First-principles data

With DFT (LDA), we obtain for Ga2Si2O7 (C2/m, monoclinic) (uniaxial ε_[001] = -3.6%, ε⊥ = 0) an orientationally averaged effective hole mass (harmonic average) of 1.462 m₀. With DFT-PBEsol, we obtain for Ba2Mg3Sb2O2 (I4/mmm, tetragonal) a ρ of 5.166 g/cc, an average nearest-neighbor distance of 2.601 angstrom, an a of 4.380 angstrom, a lattice parameter c of 20.89 angstrom and an average distance from the Mg site to the atoms in its nearest-neighbour shell of 2.810 angstrom. Calculations on Ta7Ni (I4/mmm) (on the lattice of V7Ni) with PBEsol+DMFT yield a theoretical VBM–CBM gap of 0.00 eV. Calculations on Y3InN2 (P63/mmc) (at 16 GPa) with DFT-r2SCAN yield a volumetric change of -10.96 %. Calculations on Cs2CrBr6 (Fm-3m, cubic) (uniaxial strain ε = +2% along [110]) with DFT-PBEsol yield a density of states N(E) averaged over approximately EF ± 0.2 eV of 1.172 states/eV per atom, a DOS spin polarization near EF of 67.76 %, a highest spin magnetic moment among all atomic sites of 2.196 μB, a strain energy per atom of 0.421 meV atom⁻¹ and an axial stress under uniaxial loading (tensile positive) of 0.213 GPa. With optPBE-vdW, we obtain for TiZn2Al5 (C2/m, monoclinic) (-1% isotropic strain within the (010) plane) a theoretical VBM–CBM gap of 0.00 eV. With DFT-r2SCAN, we obtain for ScNi3Ga2 (P63/mmc) (-1% uniaxial strain along [0001]) a density of states N(E) averaged over approximately EF ± 0.4 eV of 0.464 states/eV per atom, a strain energy per atom of 0.660 meV atom⁻¹ and an axial stress under uniaxial loading (tensile positive) of -1.695 GPa. Calculations on Nb5WMo4 (P4/mmm) with DFT-r2SCAN yield a softest optical mode frequency at q = 0 (negative if unstable) of 45.67 cm-1.